{"formula": "kesterite-type Cu2ZnSnSe4", "case": "+4.5% shear strain between [110] and [001]", "xc": "PET-OMAD-S+D3(BJ) (machine-learned potential)", "strain energy [meV per atom]": 4.777, "shearing stress (τ) [GPa]": 1.559}